Computed values

Ti4Nb3Pt2 (No. 164); r²SCAN+SOC; electronic density of states near the Fermi level (within about 0.2 eV): 0.583 states/eV per atom
ZrTa2SiC4 (No. 156); PBEsol; lattice parameter along the a axis: 3.341 Å; lattice parameter c: 11.12 Å; volumetric mass density: 8.175 g/cc; mean nearest-neighbour (NN) spacing: 2.005 Å; shortest nearest-neighbor distance: 1.912 Å
(10-10) Cd6S2Se3Te surface (No. 157), 12.9 Å slab; PBEsol; valence band maximum below the vacuum level: 5.73 eV
BeZnSi2P4 (I-4), Bi substituting for Zn, 1 in 5; HSE06; theoretical largest energy gap near the Fermi level: 0.908 eV; theoretical energy gap between occupied and unoccupied states: 0.000 eV
ZrSSe (No. 186), Bi dopant on a S site (Bi(S)), on 1 of 8 sublattice sites; HSE06+D3(BJ); theoretical energy gap between occupied and unoccupied states: 0.000 eV
Ni5Si2 (No. 10); r2SCAN; lattice parameter along the a axis: 5.655 Å; unit-cell parameter b: 4.867 Å; lattice parameter c: 6.190 Å
Zr8In2C3N3 (No. 164), Pb dopant on a Zr site (Pb(Zr)) (next to 6 C), on 1 of 24 sublattice sites; LDA (remark: doubtful: it includes the strain energy of another functional's geometry); substitutional energy: 7.79 eV
CoCuIn2 (No. 123), neutral In-on-Co antisite defect (In(Co)), calculated in a cell of 32 atoms; r²SCAN+rVV10; electronic density of states near the Fermi level (within about 0.4 eV): 0.326 states/eV per atom; spin polarization P close to the Fermi level: 0.88 %; net spin magnetisation per cell: 1.119 Bohr magnetons; maximum local spin moment: 1.097 Bohr magnetons
MnCo3Ga2 (P-3m1), neutral Co vacancy (next to 5 Ga and 3 Mn), 36-atom cell; PBEsol; electronic density of states near the Fermi level (within about 0.4 eV): 0.708 states/eV per atom; spin polarization P close to the Fermi level: 34.55 %; net spin magnetisation per cell: 24.76 Bohr magnetons; maximum local spin moment: 2.864 Bohr magnetons
PbMgAsO4Cl (No. 15); mBJ (remark: doubtful); hole effective mass m_h* harmonically averaged over directions: 3.284 m₀
VCr2Mn3 (No. 123), W dopant on a Cr site (W(Cr)), on 1 of 8 sublattice sites; r²SCAN+rVV10 (remark: doubtful: it includes the strain energy of another functional's geometry); substitutional energy: 0.02 eV
Mn5Al8 (No. 160); LDA (remark: doubtful: it includes the strain energy of another functional's geometry); formation enthalpy: -0.22 eV/atom [lab value: formation enthalpy = -40.8 kcal/mol (298 K)]
FrRhF6 (No. 148); HISS (remark: doubtful); theoretical largest energy gap near the Fermi level: 2.945 eV
SrCaInN (No. 63), Mg dopant on a Ca site (Mg(Ca)), on 1 of 8 sublattice sites; r2SCAN; lattice parameter along the a axis: 3.641 Å; unit-cell parameter b: 21.74 Å; lattice parameter c: 4.877 Å; mean dopant-site bond length (CN = 4): 2.275 Å; per-atom volume change ΔV/V_0: -1.042 %
MgHfNi4 (No. 216); r2SCAN; electronic density of states near the Fermi level (within about 0.4 eV): 0.726 states/eV per atom
La3Pd2Si2N3 (No. 139); PBEsol; atomic volume: 16.7 Å³ per atom
hexagonal Ti3Sn; BLYP; electronic density of states near the Fermi level (within about 0.2 eV): 1.150 states/eV per atom
Ti2ZnAl3 (No. 65); r2SCAN; lattice parameter along the a axis: 3.861 Å; unit-cell parameter b: 12.04 Å; lattice parameter c: 3.993 Å; volumetric mass density: 4.330 g/cc; mean nearest-neighbour (NN) spacing: 2.733 Å; shortest nearest-neighbor distance: 2.720 Å
ZrMoO5 (No. 15), Cl dopant on an O site (Cl(O)) (site 2 of 3), on 1 of 20 sublattice sites; PBEsol (remark: doubtful: it relaxed to a cell whose proportions differ from the given one's by over 8%); net spin magnetisation per cell: 1 Bohr magnetons; maximum local spin moment: 0.382 Bohr magnetons
(101) ScCr2Ga4 surface (No. 139), 7.8 Å slab; r2SCAN (remark: doubtful: the cells may be in different spin or electronic states, so their differences needn't come from the stated change); net magnetization: 0.01 μB per atom
HfVBr6 (No. 162), neutral Hf self-interstitial (Hf(i)), relative to the pure elements, supercell of 24 atoms; r²SCAN+D3(BJ); defect formation enthalpy ΔH_f: 2.20 eV
copper(II) tetracyanidoborate (No. 12), 2D sheet, 1L; HSEsol; theoretical band gap E_g: 4.62 eV
Nb3AuN (No. 166), In dopant on an Au site (In(Au)), on 1 of 7 sublattice sites; r2SCAN; lattice parameter along the a axis: 6.010 Å; lattice parameter c: 7.360 Å; mean dopant-site bond length (CN = 12): 3.038 Å; per-atom volume change ΔV/V_0: 0.589 %
NiSnBi (R-3m), (11-20) surface, 4.2 Å film; r2SCAN; mean nearest-neighbour (NN) spacing: 2.548 Å; slab thickness between the outermost nuclei: 2.960 Å; shortest nearest-neighbor distance: 2.511 Å
(11-20) Zr4GaPN2 surface (No. 187), 8.3 Å slab; BEEF-vdW; work function φ: 3.40 eV
Au5Sn (No. 155), Sc dopant on a Sn site (Sc(Sn)), on 1 of 4 sublattice sites; PET-OMAD-S (machine-learned potential); substitutional energy: -2.33 eV
(110) MnFe5Ni4 surface (No. 99), 6.9 Å slab; SevenNet-l3i5 (machine-learned potential); surface energy: 1.91 J/m²
In4PAs3 (Pmn21), (110) surface, 8.3 Å film; r²SCAN+SOC; valence band maximum below the vacuum level: 5.06 eV
V7Ru (Im-3m), neutral Ru vacancy, 32-atom cell; r²SCAN-L; electronic density of states near the Fermi level (within about 0.4 eV): 1.372 states/eV per atom
barium triselenide (No. 63), I dopant on a Se site (I(Se)) (5-fold site), on 1 of 24 sublattice sites; LDA; theoretical energy gap between occupied and unoccupied states: 0.000 eV
MoVPt2Se8 (No. 3); r²SCAN+rVV10 (remark: doubtful); net magnetization: 0.08 μB per atom
GeSi5 (No. 187), As dopant on a Si site (As(Si)) (site 2 of 5), on 1 of 40 sublattice sites; WC (remark: doubtful: it includes the strain energy of another functional's geometry); substitutional energy: 0.32 eV